compound	symmetry	functional	bulk modulus K [GPa]
GaSb2	R-3m	r2SCAN+rVV10	37
Bi2Ba4O	I4mm	r2SCAN+rVV10	34